1. ligand exchange [Sn(H₂O)₅]²⁺ + C₃H₃N₂⁻ ⇄ [Sn(C₃H₄N₂)(OH)(H₂O)₂]⁺ + 2 H₂O in aqueous medium, ligand, in any protonation state: pyrazole: r2SCAN-D4/SMD//B3LYP-D4 with 12 explicit outer waters (remark: the same calculation in ωB97M-V/SMD missed its lab check; the method's mean absolute error on like measurements is 1.9 log units) base-10 logarithm of the binding constant K at 25 °C 11.0
2. the aqueous equilibrium [Sn(H2O)5]²⁺ + NO3⁻ ⇌ [Sn(NO3)(H2O)3]⁺ + 2 H2O, ligand, in any protonation state: nitrate: LC-ωPBE-D3(BJ)/SMD//B3LYP-D4 with no outer waters (remark: the same calculation in ωB97M-V/SMD missed its lab check; the method's mean absolute error on like measurements is 8.8 log units) base-10 logarithm of the binding constant K at 25 °C 3.9
3. aqueous-phase ligand exchange [Co(H₂O)₆]²⁺ + CHN₄⁻ → [Co(CHN₄)(H₂O)₅]⁺ + H₂O, ligand, in any protonation state: tetrazolate: r2SCAN-D4/SMD//B3LYP-D4 with no outer waters (remark: the same calculation in ωB97M-V/SMD missed its lab check; the method's mean absolute error on like measurements is 8.8 log units) base-10 logarithm of the binding constant K at 25 °C 6.6
4. aqueous-phase displacement of H₂O from the [Zn(H₂O)₆]²⁺ ion by F⁻ to form [ZnF(H₂O)₅]⁺: LC-ωPBE-D3(BJ)/SMD//B3LYP-D4 with no outer waters (remark: the same calculation in ωB97M-V/SMD missed its lab check; the method's mean absolute error on like measurements is 8.8 log units) base-10 logarithm of the binding constant K at 25 °C 12.4